PBEsol gives SrPdH2 in R-3m (remark: without LO-TO splitting) a highest zone-center phonon of 1847 cm-1.
DD-r2SCANH predicts that Ba2GdTaO6 in Fm-3m (on the lattice of Ba2ScTaO6) has a magnetic moment of 0.70 μB/atom.
PET-OMat-S (machine-learned potential) predicts that Mg2PtPd in P4/mmm has a bulk modulus of 109 GPa.
HSE12s predicts that ZrTiCo2Si2 in Imma has a calculated band gap of 0.00 eV.